Simulation summary

## bare Rh(111) slab, surface Rh atom (bonded to 9 Rh, and to C and Al of the adsorbate; 0.2 Å above the adsorbate-free surface's top heavy atom; one of 2 alike) beside intact adsorbed AlMe3, surface coverage 1.01 nm⁻²
r2SCAN on r2SCAN+rVV10 geometries results
ground-state Bader charge of Rh: -0.18 e
final-state partial charge on Rh from Bader analysis, including the charge of the core hole: -0.24 e